First-principles data

r²SCAN+rVV10 run on Ti2TeSe3 (Pm, monoclinic) finished: wavelength (dip in reflectance) = 520 nm, reflectance (dip in reflectance) = 30 %